Simulation summary

Q: What does HSE06 (partly with r2SCAN force constants) + T-matrix and Boltzmann transport give for a Na-on-Ga substitution in ZnInGaO4 (No. 160) (ordered model, q = -2, n_def = 1×10²⁰ cm⁻³, without phonon-carrier scattering) (remark: the same calculation in r2SCAN missed its lab check on dopants that give free carriers; the defect's scattering is probably a little low; the real, disordered material conducts heat much less well)?
A: The mean phonon-defect scattering rate (1.5 THz) is 2.0 ns⁻¹.